DFT results

DFT (r2SCAN) predicts that Ca$_{3}$SbO$_{6}$ [C2/m] has a Ca 3d PDOS at E$_{F}$ (states/eV/Ca atom) of 0.016, a Sb 5s PDOS at E$_{F}$ (states/eV/Sb atom) of 0.00, a Sb 5p PDOS at E$_{F}$ (states/eV/Sb atom) of 0.002 and an O 2p PDOS at E$_{F}$ (states/eV/O atom) of 0.26.
DFT (r2SCAN) gives Ca$_{3}$Al$_{2}$Ge$_{3}$ [Cmcm] a Ca 3d PDOS at E$_{F}$ (states/eV/Ca atom) of 0.055, an Al 3p PDOS at E$_{F}$ (states/eV/Al atom) of 0.028, a Ge 4s PDOS at E$_{F}$ (states/eV/Ge atom) of 0.004 and a Ge 4p PDOS at E$_{F}$ (states/eV/Ge atom) of 0.039.
DFT (r2SCAN) gives Sr3Pt2 [R-3] a Sr 4d PDOS at E$_{F}$ (states/eV/Sr atom) of 0.37 and a Pt 5d PDOS at E$_{F}$ (states/eV/Pt atom) of 0.099.
DFT (r2SCAN) predicts that Mg$_{2}$Rh$_{2}$P [P4/mbm] has a Rh 4d PDOS at E$_{F}$ (states/eV/Rh atom) of 0.51 and a P 3p PDOS at E$_{F}$ (states/eV/P atom) of 0.45.
r2SCAN+U predicts that NH$_{4}$CuCl$_{3}$ [P$\bar{4}$m2] has a N 2p PDOS at E$_{F}$ (states/eV/N atom) of 0.001, a H 1s PDOS at E$_{F}$ (states/eV/H atom) of 0.00, a Cu 3d PDOS at E$_{F}$ (states/eV/Cu atom) of 0.43 and a Cl 3p PDOS at E$_{F}$ (states/eV/Cl atom) of 0.22.
DFT (r2SCAN) gives FeRh$_{14}$Zn [Amm2] a Fe 3d PDOS at E$_{F}$ (states/eV/Fe atom) of 0.54, a Rh 4d PDOS at E$_{F}$ (states/eV/Rh atom) of 1.23 and a Zn 3d PDOS at E$_{F}$ (states/eV/Zn atom) of 0.026.
DFT (r2SCAN) predicts that Ag$_{4}$SbTe [P4/mmm] has an Ag 4d PDOS at E$_{F}$ (states/eV/Ag atom) of 0.052, a Sb 5s PDOS at E$_{F}$ (states/eV/Sb atom) of 0.033, a Sb 5p PDOS at E$_{F}$ (states/eV/Sb atom) of 0.62, a Te 5s PDOS at E$_{F}$ (states/eV/Te atom) of 0.007 and a Te 5p PDOS at E$_{F}$ (states/eV/Te atom) of 0.18.
DFT (r2SCAN) predicts that ScZnAl$_{2}$ [P4/mmm] has a Sc 3d PDOS at E$_{F}$ (states/eV/Sc atom) of 0.57, a Zn 3d PDOS at E$_{F}$ (states/eV/Zn atom) of 0.012 and an Al 3p PDOS at E$_{F}$ (states/eV/Al atom) of 0.19.
DFT (r2SCAN) gives La$_{3}$Cu$_{2}$Zn [Cmmm] a La 5d PDOS at E$_{F}$ (states/eV/La atom) of 1.07, a La 4f PDOS at E$_{F}$ (states/eV/La atom) of 0.11, a Cu 3d PDOS at E$_{F}$ (states/eV/Cu atom) of 0.13 and a Zn 3d PDOS at E$_{F}$ (states/eV/Zn atom) of 0.020.
r2SCAN+rVV10 gives La3Sb2Te [Immm] a La 5d PDOS at E$_{F}$ (states/eV/La atom) of 0.51, a La 4f PDOS at E$_{F}$ (states/eV/La atom) of 0.085, a Sb 5s PDOS at E$_{F}$ (states/eV/Sb atom) of 0.002, a Sb 5p PDOS at E$_{F}$ (states/eV/Sb atom) of 0.079, a Te 5s PDOS at E$_{F}$ (states/eV/Te atom) of 0.002 and a Te 5p PDOS at E$_{F}$ (states/eV/Te atom) of 0.048.
r2SCAN+rVV10 gives TaMo$_{4}$S$_{10}$ [P1] a Ta 5d PDOS at E$_{F}$ (states/eV/Ta atom) of 0.48, a Mo 4d PDOS at E$_{F}$ (states/eV/Mo atom) of 0.47 and a S 3p PDOS at E$_{F}$ (states/eV/S atom) of 0.096.
DFT (r2SCAN) gives Ti$_{4}$Mo$_{5}$ [C2/m] a Ti 3d PDOS at E$_{F}$ (states/eV/Ti atom) of 1.05 and a Mo 4d PDOS at E$_{F}$ (states/eV/Mo atom) of 0.79.
DFT (r2SCAN) predicts that Mg$_{17}$AgAl$_{11}$ [Cm] has an Ag 4d PDOS at E$_{F}$ (states/eV/Ag atom) of 0.043 and an Al 3p PDOS at E$_{F}$ (states/eV/Al atom) of 0.31.
DFT (r2SCAN) predicts that MgIn(BO$_{3}$)$_{2}$ [R$\bar{3}$] has an In 5s PDOS at E$_{F}$ (states/eV/In atom) of 0.007, an In 5p PDOS at E$_{F}$ (states/eV/In atom) of 0.014, a B 2p PDOS at E$_{F}$ (states/eV/B atom) of 0.016 and an O 2p PDOS at E$_{F}$ (states/eV/O atom) of 0.49.
DFT (r2SCAN) gives Sc$_{3}$AsP [Pmmn] a Sc 3d PDOS at E$_{F}$ (states/eV/Sc atom) of 0.79, an As 4s PDOS at E$_{F}$ (states/eV/As atom) of 0.004, an As 4p PDOS at E$_{F}$ (states/eV/As atom) of 0.047 and a P 3p PDOS at E$_{F}$ (states/eV/P atom) of 0.049.
DFT (r2SCAN) gives YIrAl$_{4}$Si$_{2}$ [P4/mmm] an Y 4d PDOS at E$_{F}$ (states/eV/Y atom) of 0.44, an Ir 5d PDOS at E$_{F}$ (states/eV/Ir atom) of 0.066, an Al 3p PDOS at E$_{F}$ (states/eV/Al atom) of 0.19 and a Si 3p PDOS at E$_{F}$ (states/eV/Si atom) of 0.21.
DFT (r2SCAN) gives SrCo2Al3 [Cmcm] a Sr 4d PDOS at E$_{F}$ (states/eV/Sr atom) of 0.48, a Co 3d PDOS at E$_{F}$ (states/eV/Co atom) of 0.82 and an Al 3p PDOS at E$_{F}$ (states/eV/Al atom) of 0.31.
DFT (r2SCAN) predicts that Er1 P2 Ru2 [I4/mmm, no. 139] has an Er 5d PDOS at E$_{F}$ (states/eV/Er atom) of 0.39, a Ru 4d PDOS at E$_{F}$ (states/eV/Ru atom) of 0.45 and a P 3p PDOS at E$_{F}$ (states/eV/P atom) of 0.13.
DFT (r2SCAN) predicts that MgAg$_{2}$Zn [I$\bar{4}$m2] has an Ag 4d PDOS at E$_{F}$ (states/eV/Ag atom) of 0.024 and a Zn 3d PDOS at E$_{F}$ (states/eV/Zn atom) of 0.004.
DFT (r2SCAN) gives IrPtGa$_{2}$ [P4/mmm] an Ir 5d PDOS at E$_{F}$ (states/eV/Ir atom) of 0.21, a Pt 5d PDOS at E$_{F}$ (states/eV/Pt atom) of 0.23, a Ga 4s PDOS at E$_{F}$ (states/eV/Ga atom) of 0.095 and a Ga 4p PDOS at E$_{F}$ (states/eV/Ga atom) of 0.14.
DFT (r2SCAN) gives CoCu$_{2}$Al$_{3}$ [P4/mmm] a Co 3d PDOS at E$_{F}$ (states/eV/Co atom) of 0.21, a Cu 3d PDOS at E$_{F}$ (states/eV/Cu atom) of 0.044 and an Al 3p PDOS at E$_{F}$ (states/eV/Al atom) of 0.15.
DFT (r2SCAN) predicts that La2FeSn2 [C2/m] has a La 5d PDOS at E$_{F}$ (states/eV/La atom) of 0.55, a La 4f PDOS at E$_{F}$ (states/eV/La atom) of 0.056, a Fe 3d PDOS at E$_{F}$ (states/eV/Fe atom) of 0.61, a Sn 5s PDOS at E$_{F}$ (states/eV/Sn atom) of 0.012 and a Sn 5p PDOS at E$_{F}$ (states/eV/Sn atom) of 0.17.
DFT (r2SCAN) predicts that Y$_{2}$Ti$_{3}$Sn$_{4}$ [Pnma] has an Y 4d PDOS at E$_{F}$ (states/eV/Y atom) of 0.45, a Ti 3d PDOS at E$_{F}$ (states/eV/Ti atom) of 1.00, a Sn 5s PDOS at E$_{F}$ (states/eV/Sn atom) of 0.012 and a Sn 5p PDOS at E$_{F}$ (states/eV/Sn atom) of 0.18.
DFT (r2SCAN) gives SrAgAuIn [R3m] a Sr 4d PDOS at E$_{F}$ (states/eV/Sr atom) of 0.40, an Ag 4d PDOS at E$_{F}$ (states/eV/Ag atom) of 0.051, an Au 5d PDOS at E$_{F}$ (states/eV/Au atom) of 0.086, an In 5s PDOS at E$_{F}$ (states/eV/In atom) of 0.054 and an In 5p PDOS at E$_{F}$ (states/eV/In atom) of 0.85.
DFT (r2SCAN) predicts that Hf$_{3}$TiPt$_{2}$N [Immm] has a Hf 5d PDOS at E$_{F}$ (states/eV/Hf atom) of 0.37, a Ti 3d PDOS at E$_{F}$ (states/eV/Ti atom) of 0.76, a Pt 5d PDOS at E$_{F}$ (states/eV/Pt atom) of 0.13 and a N 2p PDOS at E$_{F}$ (states/eV/N atom) of 0.034.
DFT (r2SCAN) gives La$_{8}$Al [I4/mmm] a La 5d PDOS at E$_{F}$ (states/eV/La atom) of 1.11, a La 4f PDOS at E$_{F}$ (states/eV/La atom) of 0.14 and an Al 3p PDOS at E$_{F}$ (states/eV/Al atom) of 0.44.
r2SCAN+rVV10 gives La$_{4}$Bi$_{2}$PTe [P2/m] a Te 5p PDOS at E$_{F}$ (states/eV/Te atom) of 0.046.
DFT (r2SCAN) gives Dy1 Fe6 Sn6 [Cmcm, no. 63] a Dy 5d PDOS at E$_{F}$ (states/eV/Dy atom) of 0.52, a Fe 3d PDOS at E$_{F}$ (states/eV/Fe atom) of 0.47, a Sn 5s PDOS at E$_{F}$ (states/eV/Sn atom) of 0.033 and a Sn 5p PDOS at E$_{F}$ (states/eV/Sn atom) of 0.15.
DFT (r2SCAN) predicts that MgAg$_{9}$Zn$_{2}$ [P4/mmm] has an Ag 4d PDOS at E$_{F}$ (states/eV/Ag atom) of 0.042 and a Zn 3d PDOS at E$_{F}$ (states/eV/Zn atom) of 0.004.
DFT (r2SCAN) predicts that MgPtSn$_{2}$ [P2$_{1}$/m] has a Pt 5d PDOS at E$_{F}$ (states/eV/Pt atom) of 0.22, a Sn 5s PDOS at E$_{F}$ (states/eV/Sn atom) of 0.13 and a Sn 5p PDOS at E$_{F}$ (states/eV/Sn atom) of 0.23.
DFT (r2SCAN) gives AmPN$_{3}$ [C222$_{1}$] an Am 6d PDOS at E$_{F}$ (states/eV/Am atom) of 0.021, an Am 5f PDOS at E$_{F}$ (states/eV/Am atom) of 0.36, a P 3p PDOS at E$_{F}$ (states/eV/P atom) of 0.005 and a N 2p PDOS at E$_{F}$ (states/eV/N atom) of 0.052.
DFT (r2SCAN) gives Mg$_{2}$CuSi$_{2}$ [C2/m] a Cu 3d PDOS at E$_{F}$ (states/eV/Cu atom) of 0.095 and a Si 3p PDOS at E$_{F}$ (states/eV/Si atom) of 0.38.